Crystal  Space group  System  Functional  Remark  Nearest-neighbor Ba-O distance (charge state 0) [Å]  Δr(Ba) from the lattice site, q = 0 [Å]
ferroelectric lithium tantalate  R3c, rhombohedral  Ba(Li)  DFT (r2SCAN)  this charge state isn't settled  2.36  0.51